1. SrMgPdCu in R3m, #160: r²SCAN electric field gradient V$_{zz}$ at Sr -6.34 ×10²¹ V/m², strontium electric field gradient (EFG) asymmetry parameter 0.00, Sr NQCC (absolute value) 46.8 MHz, highest NQR transition frequency for Sr 7.80 MHz, electric field gradient V$_{zz}$ at Mg 2.64 ×10²¹ V/m², magnesium electric field gradient (EFG) asymmetry parameter 0.00
2. NbCrGaC in P$\bar{6}$m2, #187: r²SCAN elastic stiffness C11 277 GPa, elastic stiffness C12 131 GPa, elastic stiffness C13 112 GPa, elastic stiffness C33 287 GPa, elastic stiffness C44 108 GPa